AlCo2Fe in Cmcm; SCAN; total magnetic moment per atom: 1.25 μ_B/atom; vs expt.: AlCo2Fe (Fm-3m): saturation moment per atom = 1.38 μB (at 4.2 or 5 K)